Simulation summary

- Mg2PtGaO6 [R3], Cd substituting for Ga, 1 in 4: MACE-MPA-0 (machine-learned potential) ΔE_sub 3.2 eV
- BaMgB2O5 [#5], Rb atom occupying a Ba lattice site (RbBa), site fraction 1/6: PBEsol ΔE_sub 4.9 eV
- CaCo6As4 [#187], Ni atom occupying a Co lattice site (NiCo) (11-fold site), site fraction 1/18: SOGGA ΔE_sub 0.0 eV
- NbWS2Se2 [#156], As atom occupying a Se lattice site (AsSe) (site 3 of 4), site fraction 1/16: HSE06 (remark: doubtful: it includes the strain energy of another functional's geometry) ΔE_sub 1.6 eV
- HgPo [#152], Cu atom occupying a Hg lattice site (CuHg), site fraction 1/12: r2SCAN ΔE_sub 0.7 eV
- L21 MnCo2Al, Au atom occupying a Co lattice site (AuCo), site fraction 1/16: PBEsol ΔE_sub 0.8 eV
- 3R beta-CuCNS [#160], Mo atom occupying a Cu lattice site (MoCu), site fraction 1/8: HSE06 (remark: doubtful: it includes the strain energy of another functional's geometry) ΔE_sub 3.7 eV
- Mg2Sc6CO [#225], Cd atom occupying a Mg lattice site (CdMg), site fraction 1/6: HSE06 ΔE_sub -1.0 eV
- MoP2 [#36], Li atom occupying a Mo lattice site (LiMo), site fraction 1/12: r2SCAN+rVV10 ΔE_sub 2.3 eV
- stannite Cu2ZnGeTe4, Hg atom occupying a Cu lattice site (HgCu), site fraction 1/8: r2SCAN+rVV10 (remark: doubtful: it includes the strain energy of another functional's geometry) ΔE_sub 0.6 eV
- Zr5TiN6 [P-3m1], Hf substituting for Ti, 1 in 4: PBEsol ΔE_sub -0.2 eV
- Au5Ag [#123], Cu atom occupying an Ag lattice site (CuAg), site fraction 1/4: r2SCAN ΔE_sub 0.3 eV
- ZrPt2S3Se3 [#156], As atom occupying a Se lattice site (AsSe) (site 2 of 3), site fraction 1/12: rVV10 ΔE_sub 0.5 eV
- MnCo4Ga3 [#166], Ge atom occupying a Ga lattice site (GeGa) (14-fold site), site fraction 1/12: OFR2 (remark: doubtful: it includes the strain energy of another functional's geometry) ΔE_sub 0.1 eV
- Bi2O2Te [#139], Se atom occupying a Te lattice site (SeTe), site fraction 1/5: PBEsol ΔE_sub -0.3 eV
- CaAl2B2O7 [#155], Ge atom occupying an Al lattice site (GeAl), site fraction 1/8: r2SCAN (remark: doubtful: the cell isn't fully relaxed) ΔE_sub 6.5 eV
- antiperovskite Y3AlC, N atom occupying a C lattice site (NC), site fraction 1/8: HSE06 (remark: doubtful: it includes the strain energy of another functional's geometry) ΔE_sub -2.6 eV
- Cd2Sn2AsSb3 [#5], Bi atom occupying a Cd lattice site (BiCd), site fraction 1/8: r2SCAN (remark: doubtful) ΔE_sub 1.5 eV
- SnGe8C [#8], Al atom occupying a Ge lattice site (AlGe) (site 4 of 8), site fraction 1/24: AM05 (remark: doubtful: it includes the strain energy of another functional's geometry) ΔE_sub 0.5 eV
- Rb4PbBr6 [R-3c], In substituting for Pb, 1 in 4: PBEsol ΔE_sub 0.8 eV
- ZrPd6Bi [#123], Cd atom occupying a Bi lattice site (CdBi), site fraction 1/4: PET-OMat-S (machine-learned potential) ΔE_sub -0.9 eV
- VZn7 [#225], Mo atom occupying a vanadium lattice site (Mo_V), site fraction 1/4: HSE06 (remark: doubtful: it includes the strain energy of another functional's geometry) ΔE_sub -0.1 eV
- TiMo3S7Se [#6], Te atom occupying a S lattice site (TeS) (site 6 of 7), site fraction 1/28: LDA (remark: doubtful: it includes the strain energy of another functional's geometry) ΔE_sub 1.5 eV
- Cd5HgS4Te2 [P1], As substituting for S (site 3 of 4), 1 in 16: HSE06 ΔE_sub 2.2 eV
- kesterite-type Cu2ZnSnS4, Si atom occupying a S lattice site (SiS), site fraction 1/16: r2SCAN+rVV10 (remark: doubtful: it includes the strain energy of another functional's geometry) ΔE_sub 2.9 eV
- GeSi5C2 [#156], S atom occupying a C lattice site (SC) (next to 4 Si), site fraction 1/8: PBEsol (remark: doubtful: the cell, or its vacuum, may be too small for this result) ΔE_sub -0.7 eV
- Hf3Zr2C3N2 [#8], P atom occupying a C lattice site (PC) (site 3 of 3), site fraction 1/9: PBEsol ΔE_sub 0.8 eV
- SiN2 [#205], Pt atom occupying a Si lattice site (PtSi), site fraction 1/8: MACE-MPA-0 (machine-learned potential) ΔE_sub 3.6 eV
- Ba5CaMg4 [#123], In atom occupying a Mg lattice site (InMg) (site 2 of 2), site fraction 1/16: PET-MAD-S 1.6 (machine-learned potential) ΔE_sub -1.1 eV
- Ba2Pd3Ga4Sn [#21], Sr atom occupying a Ba lattice site (SrBa), site fraction 1/6: PBEsol ΔE_sub -0.1 eV
- In6GaSb7 [C2/m], Zn substituting for In (site 1 of 3), 1 in 18: HSE06 (remark: doubtful: it includes the strain energy of another functional's geometry) ΔE_sub 0.3 eV
- Sr2AgGa3 [#69], Si atom occupying a Ga lattice site (SiGa) (site 1 of 2), site fraction 1/18: SevenNet-l3i5 (machine-learned potential) (remark: doubtful: it relaxed to a cell whose proportions differ from the given one's by over 8%) ΔE_sub 0.0 eV